DFT results

formula; symmetry; case; theory; remark; result
tetragonal BaMg2AgZn; I4mm; (100) surface plane, film thickness 6.8 Å; MS0; doubtful; electronic density of states near the Fermi level (within about 0.2 eV) 0.752 states/eV per atom
rhombohedral AgCu; R-3m; (11-20) surface plane, film thickness 8.3 Å; DFT-HSE06; doubtful; electronic density of states near the Fermi level (within about 0.2 eV) 0.195 states/eV per atom
hexagonal Zr3RhGa5; P-62m; (10-10) surface plane, film thickness 11.4 Å; DFT-r2SCAN; -; electronic density of states near the Fermi level (within about 0.2 eV) 0.272 states/eV per atom
tetragonal Hf3FeRh2; P4/mmm; (101) surface plane, film thickness 11.9 Å; DFT-PBEsol; -; "electronic density of states near the Fermi level (within about 0.2 eV) 0.802 states/eV per atom; near-E_F spin polarization 9.31 %; highest spin moment of any atom 0.629 μ_B"
tetragonal TiPt2Cu; P4/mmm; (110) surface plane, film thickness 11.4 Å; DFT-PBEsol; -; electronic density of states near the Fermi level (within about 0.2 eV) 0.376 states/eV per atom
cubic UGe3; Pm-3m; -; DFT-PBEsol; -; "electronic density of states near the Fermi level (within about 0.2 eV) 0.965 states/eV per atom; Fermi-surface average of v_F 3.294 10⁵ m/s"
orthorhombic AgInBi; Immm; (001) surface plane, film thickness 17.6 Å; DFT (LDA); doubtful; electronic density of states near the Fermi level (within about 0.2 eV) 0.440 states/eV per atom
rhombohedral Ta5Nb2Co6; R-3m; (10-11) surface plane, film thickness 8.4 Å; r²SCAN+rVV10; -; electronic density of states near the Fermi level (within about 0.2 eV) 1.206 states/eV per atom
La3Cu; P4/mmm; -; DFT-r2SCAN; -; "electronic density of states near the Fermi level (within about 0.2 eV) 1.384 states/eV per atom; Fermi-surface average of v_F 3.266 10⁵ m/s"
monoclinic SnMoSe3Te; Pm; -; DFT (LDA); -; electronic density of states near the Fermi level (within about 0.2 eV) 0.578 states/eV per atom
hexagonal Rh2Sn3; P6_3/mmc; (11-20) surface plane, film thickness 6.3 Å; r²SCAN+D3(BJ)-ATM; -; electronic density of states near the Fermi level (within about 0.2 eV) 0.610 states/eV per atom
Co3NiAl3; R3m; (11-20) surface, 4.0 Å film; DFT-r2SCAN; -; "electronic density of states near the Fermi level (within about 0.2 eV) 0.573 states/eV per atom; near-E_F spin polarization -22.48 %; highest spin moment of any atom 1.971 μ_B"